| Compound | Space group | Case | Method | Remark | Result |
|---|---|---|---|---|---|
| hafnia (HfO2) | Pca2_1, #29 | Fe_{i} center | r2SCAN | this charge state isn't settled | Bader charge of the Fe atom (defect charge 0) 0.56 e |
| amorphous indium-gallium oxide (1:2 In:Ga) | - | Ga atom (bonded to 4 O; 2.59 Å from the defect) at interstitial H (charge -1; as a hydroxyl; nearest metals In at 2.5 Å, In at 2.5 Å, Ga at 2.5 Å, Ga at 2.6 Å and In at 2.6 Å) | LAK on r2SCAN geometries | such values missed their lab check; a learned potential made the glass; metals trap two of the electrons, and in HSE06 such forms are almost never as stable as charge +1; the sign means little, as η is near 1 | quadrupole coupling C_Q of ⁷¹Ga -28.0 MHz |
| Si vacancy with extra H near the interface of a-SiO2 deposited on a-InGaZnO4 | - | 1.8 Å into the amorphous SiO2 from interface 1 | HSE06 | one site in one model; the passivant doesn't stay bonded at the defect; the defect moves or rebonds away from this site | net spin moment (charge state -3) 0.00 μB; length of the H atom's shortest bond, to O (charge state -3) 0.969 Å; intrinsic atomic orbital (IAO) charge of the H atom (charge state -3) 0.41 e |
| amorphous InGaZnO4 of low density (4.75 g/cm³) | - | O atom (neighbours Ga at 1.85 Å (which has 4 O), In at 2.09 Å (4 O), Zn at 2.10 Å (4 O), In at 2.28 Å (6 O); 3.11 Å from the defect) at an O vacancy holding one H (charge 0; as H on metal; the missing O was bonded to 3 In; nearest metals In at 1.8 Å, In at 2.0 Å, In at 2.2 Å, Zn at 3.1 Å and Zn at 3.3 Å) | LAK on r2SCAN geometries | a learned potential made the glass; it may ionize in a larger cell; this form is never the stable one in HSE06 | net s spin on the atom (in its PAW sphere) 0.006 electrons; net p spin on the atom (in its PAW sphere) 0.049 electrons |
| the reaction SiH3CH3* → SiH2CH3* + H* on Ni/Si-terminated NiSi(111) precovered with 6.9 Cl per nm² | - | 1.16 nm² cell | harmonic transition-state theory on rev-vdW-DF2 | this method missed its lab check on clean surfaces' barriers; the saddle has no imaginary mode on a rigid slab; the surface itself rearranges; any barrier to entering the layer is left out | log10 of the reaction probability per collision from the gas (300 °C, if the layer doesn't block it) -3.8 |
| splitting of the Si–O linkage of Si(NH2)2(OH)-OSiH3 (a molecular model of silicon oxynitride) by the H2PO4⁻ anion in aqueous media | - | 3 further explicit waters, etchant at 1 mol/L, associative path | ωB97M-V/SMD//B3LYP-D4 | this method missed its lab check; probably overstates the barrier, as another protonated group would leave first | gas-phase electronic part of the Gibbs energy barrier at 25 °C 71.9 kJ/mol; continuum solvation part of the Gibbs energy barrier at 25 °C -2.2 kJ/mol; zero-point part of the Gibbs energy barrier at 25 °C -10.8 kJ/mol; thermal enthalpy part of the Gibbs energy barrier at 25 °C -0.7 kJ/mol; entropic (-TΔS) part of the Gibbs energy barrier at 25 °C 1.9 kJ/mol |
| single Cl atom inserted into amorphous Ru72B28 | - | in one cell, at the highest saddle of the easiest endless path, with nearby atoms B 1.82, Ru 2.24, Ru 2.25, Ru 2.30, Ru 2.51, Ru 2.76, Ru 2.79, Ru 2.87 Å away, without zero-point energy | r2SCAN | not checked against measurements; for H in metallic glasses such barriers are mostly above the measured ones; a learned potential made the glass | activation energy of permeation (per atom, from Cl2 gas) 4.54 eV |
| aqueous cleavage of the Si-Si bond of Si(OH)F-Si on an edge of a ten-atom silicon cage capped with H, as on a (100) face (a cluster model of silicon), by water (helped by H3PO4) | - | 3 further explicit waters, etchant at 1 mol/L, associative path | PBE0-D3(BJ)/SMD//B3LYP-D4 | this method missed its lab check | Gibbs energy of the reactant complex relative to the separated reactants (25 °C) 2.3 kJ/mol; Gibbs energy of the first intermediate relative to the separated reactants (adduct, 25 °C) 78.8 kJ/mol; Gibbs energy of the second transition state relative to the separated reactants (Si-Si breaks, 25 °C) 85.4 kJ/mol; Gibbs energy of the second intermediate relative to the separated reactants (with the bond broken and a new group on the center, 25 °C) 62.4 kJ/mol; Gibbs energy of the third transition state relative to the separated reactants (H transfer, 25 °C) 69.5 kJ/mol; Gibbs energy of the product complex relative to the separated reactants (25 °C) -53.3 kJ/mol |
| B4 zinc(II) oxide | - | Cu_{Zn}–Na_{Zn} pair, charge 0, spin 1, about Cs symmetry, nucleus: O with 1 Cu at 1.93 Å and 3 Zn at 1.99 to 2.02 Å, 1.93 Å from the atom with the most spin | PBEsol on HSE06 geometries | - | isotropic ¹⁷O hyperfine coupling a -3.98 MHz; axial ¹⁷O hyperfine coupling b (A∥ = a + 2b) 4.46 MHz; quadrupole coupling eQVzz/h of ¹⁷O 1.31 MHz; net spin on the atom (in its Voronoi cell) 0.109 electrons |
| LaF3 surface with (0001) orientation | - | ligand transfer F* + Al(CH3)2(OCH3) → OCH3* + AlF(CH3)2, which hands OCH3 to a top La atom (originally bonded to 9 F), 1.33 nm² cell | transition-state theory on ωB97M-V//r2SCAN+rVV10 | r2SCAN+rVV10 missed its lab check on barriers; a higher saddle may lie on the way; a lower path may exist; other bonds change too; the products lie above the transition state | log10 of the rate constant of crossing the barrier in s⁻¹ (from the adsorbed state, 150 °C) -3.2; log10 of the rate constant of crossing the barrier in s⁻¹ (from the adsorbed state, 250 °C) -0.3; log10 of the rate constant of crossing the barrier in s⁻¹ (from the adsorbed state, 350 °C) 1.7 |
| zinc-blende gallium(III) phosphide | F-43m, #216 | N_{P}–V_{P} pair, charge -1, atom: P with 4 Ga at 2.34 to 2.44 Å, 3.8 Å from the defect | r2SCAN ΔSCF | such values missed their lab check, which had only other elements; one k-point can split like atoms by about 0.3 eV | core-level P 2p binding-energy shift (relative to the perfect crystal) -0.49 eV; initial-state part of the P 2p shift (relative to the perfect crystal) -0.41 eV; final-state (screening) part of the P 2p shift (relative to the perfect crystal) -0.08 eV |
| short-circuited Mo(110)/Hf0.5Zr0.5O2(001)/Mo(110) capacitor with a polar Pca2_1 film | - | 8 cation planes thick, ordered alloy, bcc Mo strained to fit the film, single domain, polarization counted from cubic fluorite, with Sn in place of all the outermost cations at its top interface, polarized away from the top interface | r2SCAN+rVV10 | not checked against measurements; an interface reacted | shift of the top interface's electron barrier from the stoichiometric interface's 0.81 eV |
| the reaction HCOOH* → HCO* + OH* on Ir(111) precovered with 1.9 hfac per nm² | - | 1.61 nm² cell, hfac: hexafluoroacetylacetonate | harmonic transition-state theory on optB88-vdW//rev-vdW-DF2 | the same calculation in rev-vdW-DF2 missed its lab check on clean surfaces' barriers; any barrier to entering the layer is left out | log10 of the reaction probability per collision from the gas (300 °C, if the layer doesn't block it) -2.4 |
| tetragonal P42/nmc Hf0.5Zr0.5O2 co-doped with Y on 3.12% of cation sites and F on 1.56% of anion sites | - | stress-free, one quasi-random Zr16Hf15YO63F cell | HSE06 on r2SCAN+rVV10 geometries | not checked against measurements | calculated band gap (counting any defect levels) 5.92 eV |
| the reaction Al(CH3CH(CH2)CH3)2(iPr-amd)* → Al(CH3CH(CH2)CH3)(iPr-amd)* + CH3CH(CH2)CH3* on Al-terminated Ni2Al3(10-11) | - | iPr-amd: N,N'-diisopropylacetamidinate | harmonic transition-state theory on RPBE//rev-vdW-DF2 | the reactant is unbound in this method, so this means little | log10 of the forward rate constant in s⁻¹ (200 °C) 5.2; log10 of the forward rate constant in s⁻¹ (300 °C) 6.6; log10 of the forward rate constant in s⁻¹ (400 °C) 7.5 |
| saddle point (TS) located for the gas-phase silylation Sc(N(CH3)2)3 + SiH4 → Sc(N(CH3)2)2(SiH3) + HN(CH3)2 | - | singlet path | ωB97X-D3(BJ) | - | H-N distance (forming bond) 1.43 Å; H-N Mayer bond order (forming bond) 0.28 |
| Mg3CdTe4 | P-43m, #215 | Ir_{Mg} center, an ordered alloy | HSE06 | - | emission width at 300 K (hole capture at charge -1) 0.32 eV |
| As DB (neighbors: 2 Ga, 1 In) with Cl added, close to the interface between Al2O3 and In0.5Ga0.5As(110) | - | 0.6 Å into the In0.5Ga0.5As from interface 1, the upper (110) face of In0.5Ga0.5As against Al2O3 | HISS | one site in one model; the defect moves or rebonds away from this site; the site was built around H, so may be tight; a lower structure may be missing; the passivant doesn't stay bonded at the defect; not checked against measurements | binding energy (positive if bound) relative to a free Cl atom (charge 0 before and after) 2.36 eV; binding energy (positive if bound) relative to a free Cl atom (Fermi level at the VBM of In0.5Ga0.5As) 2.36 eV |
| rutile GeO2 (P42/mnm) with H on 1.04% of the O sites (7.5×10²⁰ cm⁻³) | - | periodic array of neutral dopants, at the undoped r2SCAN lattice, no spin-orbit coupling | LAK on r2SCAN geometries | not checked against measurements; the Fermi level is uncertain | Fermi level above the conduction band edge 0.664 eV |
| initially bare W(110), after adsorbing 7.1 S per nm² | - | reaction S(g) → S(surface), 0.85 nm² cell | rev-vdW-DF2//r2SCAN+rVV10 | r2SCAN+rVV10 missed its lab check | mean reaction energy (from zero up to this coverage) -6.13 eV |
| Si3Ge (P-4m2) with Bi on 3.12% of the Ge sites (3.8×10²⁰ cm⁻³) | - | ordered alloy, periodic array of neutral dopants, at the undoped r2SCAN lattice, no spin-orbit coupling | LAK on r2SCAN geometries | not checked against measurements | Fermi level above the conduction band edge (undoped host with as many electrons in rigid bands) 0.268 eV; density of states at the Fermi level (undoped host with as many electrons in rigid bands) 3.2e+21 per eV per cm³ |
| amorphous In-Ga-Zn oxide (In:Ga:Zn = 2:3:1) | - | O atom (bonded to 3 In; 1.81 Å from the defect) at interstitial H (charge -1; as a hydroxyl; nearest metals In at 2.6 Å, In at 2.7 Å, In at 2.7 Å, In at 2.8 Å and In at 2.9 Å) | HSE06 on r2SCAN geometries | such values missed their lab check; a learned potential made the glass; it may ionize in a larger cell; metals trap two of the electrons, and in HSE06 such forms are almost never as stable as charge +1; includes a lasting rearrangement of the glass | quadrupole coupling C_Q of ¹⁷O 4.00 MHz |
| aluminium phosphide (AlP) | F-43m, #216 | substitutional Zn on the Al site at the Al-core 30° Shockley partial, Burgers vector 1/6⟨112⟩, line along ⟨110⟩, glide plane (111), core structure: glide set, with its core atoms paired along the line, one defect per 15.5 Å of line | HSE06 on r2SCAN geometries | the same calculation in r2SCAN missed its lab check in Si; includes the potential of a charged line, which depends on the cell | binding energy to the dislocation (positive if they attract, Fermi level 55% of the way up the gap, charge +1 at the core and -1 in the bulk) 1.23 eV; binding energy to the dislocation (positive if they attract, charge -1) -0.02 eV |
| niobium disilicide (NbSi2) | P6_222, #180 | unsupported Ø 1.01 nm nanowire with [0001] axial orientation, made, 36 atoms per repeat, as Nb12Si24, 300 K, current along the wire | PBEsol + non-self-consistent spin-orbit coupling on rescaled r2SCAN geometries | not checked against measurements; partly reconstructed from the ideal cut; functionals differ widely on its moments; its moments gain little, and may vanish with more k-points | ballistic conductance 3.44 G₀; ballistic conductance per cross-sectional area 0.336 ×10¹⁵ S/m²; ratio to the bulk's ballistic conductance per area 0.959; ratio to the bulk's conductivity (at the same constant relaxation time) 0.308 |
| cubic scandia | - | Mg_{Sc}–H_{i} pair, charge 0, C1 symmetry, local vibrational mode: the highest of 3, mainly a stretch of O-H | HSE06 at r2SCAN's lattice | rough, as the stretch pulls hard on its neighbours | harmonic wavenumber 2925 cm-1 |
| disilicon dinitride oxide (Si2N2O) | - | primary N recoil, sinoite structure, axes c < b < a, bonded to 3 Si, 200-atom cell at 0 K, kicked about 3° off [100], 59° from pointing at a bonded neighbour, on a line that passes 1.1 Å from the O atom 2.5 Å ahead, one trajectory after a recoil of 18.8 eV | r2SCAN molecular dynamics | - | number of vacant N sites left 1; number of vacant O sites left 0.00; number of vacant Si sites left 0.00; number of atoms left out of place (interstitial, shifted or on another element's site) 2; number of atoms that took a like atom's site 0.00; final distance of the struck atom from its site 4.7 Å |
| diamond cubic Si | Fd-3m | Al on Si's site next to Al on Si's site, net spin 0 μB at charge 0 and 1 μB at charge -1 | DD-r2SCAN | such barriers missed their lab check, and real ones can be far lower | Marcus capture barrier (electron capture at charge 0) 0.37 eV; Marcus capture barrier (hole capture at charge -1) 0.05 eV |
| Pt2Al3 | P-3m1, #164 | freestanding 1.17 nm (10-10) film, 10 atomic layers, both faces Al-terminated, 300 K, current along [1-210] | PBEsol on rescaled r2SCAN geometries | not checked against measurements | ballistic conductance per width (Fermi level shifted by -0.2 eV) 5.99 G₀/nm; ballistic conductance per width (Fermi level shifted by -0.1 eV) 5.66 G₀/nm; ballistic conductance per width (Fermi level shifted by +0.1 eV) 4.96 G₀/nm; ballistic conductance per width (Fermi level shifted by +0.2 eV) 5.64 G₀/nm |
| an N vacancy near the interface of Si2N2O on Si(001) | - | 2.4 Å into the amorphous Si2N2O from interface 1, at a site bonded to 3 Si | HISS | one site in one model; a metastable level in HSE06; the same calculation in HSE06 missed its lab check | transition level above valence band of Si (0/-1) 1.08 eV |
| rhombohedral LAO | - | N_{O} center, net spin 1 μB at charge +4 and 0 μB at charge +3 | DD-r2SCAN | it has rearranged away from the named sites; such values missed their lab check | emission width at 0 K (electron capture at charge +4) 0.64 eV |
| interstitial H in amorphous In-Hf-Zn oxide (In:Hf:Zn = 3:1:2) | - | - | HISS + transition-state theory with r2SCAN prefactors | a learned potential made the glass; the activation energy is too high, to judge by measurements on In-Ga-Zn oxides | standard deviation over samples of the activation energy of the defect's diffusivity (charge +1, 100 to 400 °C) 0.22 eV |
| amorphous indium-zinc oxide (2:1 In:Zn) | - | O atom (neighbours In at 2.13 Å (which has 5 O), In at 2.22 Å (5 O), In at 2.25 Å (5 O), In at 2.31 Å (6 O); 2.76 Å from the defect) at an O vacancy (charge +2; the missing O was bonded to 3 In; nearest metals In at 2.2 Å, In at 2.2 Å, In at 2.8 Å, In at 3.3 Å and In at 3.6 Å), 1 eV broadening, energy scale calibrated to ZnO's measured peak | r2SCAN with a full core hole | not checked against measurements; a learned potential made the glass; includes a lasting rearrangement of the glass | peak cross-section of the O K-edge absorption (1st of 3 peaks) 1.33 Mb; peak cross-section of the O K-edge absorption (2nd of 3 peaks) 0.56 Mb; peak cross-section of the O K-edge absorption (3rd of 3 peaks) 0.51 Mb |